SrNbO3 (P4/mbm) by r²SCAN => real part of the relative permittivity at 633 nm -1.5, imaginary part of the dielectric function at 633 nm 0.32
ZrRuSi (No. 62) by r²SCAN => real part of the relative permittivity at 633 nm 9.0, imaginary part of the dielectric function at 633 nm 22
BaMgIn3 (No. 107) by r²SCAN => real part of the relative permittivity at 633 nm -3.6, imaginary part of the dielectric function at 633 nm 23
LaRhGeSi (P21/m) by r²SCAN => real part of the relative permittivity at 633 nm 4.1, imaginary part of the dielectric function at 633 nm 16
YPt4CuAl2 (No. 166) by r²SCAN => real part of the relative permittivity at 633 nm -9.2, imaginary part of the dielectric function at 633 nm 21
lutecium (No. 166) by r²SCAN => real part of the relative permittivity at 633 nm -0.79, imaginary part of the dielectric function at 633 nm 19
In3Ga3Sn (R-3) by r²SCAN => real part of the relative permittivity at 633 nm -43, imaginary part of the dielectric function at 633 nm 26
Sr2Pt4Al3 (Cmce) by r²SCAN => real part of the relative permittivity at 633 nm -6.0, imaginary part of the dielectric function at 633 nm 13
ScPSe (No. 62) by r²SCAN => real part of the relative permittivity at 633 nm 17, imaginary part of the dielectric function at 633 nm 11
Ba3Ga2Si2 (Immm) by r²SCAN => real part of the relative permittivity at 633 nm 7.1, imaginary part of the dielectric function at 633 nm 14
In4PbBi3 (No. 140) by r2SCAN+rVV10 => real part of the relative permittivity at 633 nm -33, imaginary part of the dielectric function at 633 nm 31
LiNiH3 (Pm-3m) by r²SCAN => real part of the relative permittivity at 633 nm -14, imaginary part of the dielectric function at 633 nm 16
La2Rh4In3 (No. 64) by r²SCAN => real part of the relative permittivity at 633 nm 0.29, imaginary part of the dielectric function at 633 nm 21
molybdenum monoboride (No. 141) by r²SCAN => real part of the relative permittivity at 633 nm -8.5, imaginary part of the dielectric function at 633 nm 31
Sr3Ge5 (No. 189) by r²SCAN => real part of the relative permittivity at 633 nm 9.1, imaginary part of the dielectric function at 633 nm 21
Hf4AuAl3 (No. 25) by r²SCAN => real part of the relative permittivity at 633 nm 2.6, imaginary part of the dielectric function at 633 nm 16